According to DFT-HSE06, Au₂BiInSn (C2/m, no. 12) has an energy of formation of -0.09 eV/atom.
According to DFT-r2SCAN, CRu₆Sc₂ (Fm3̄m, no. 225) has an energy of formation of -0.22 eV/atom.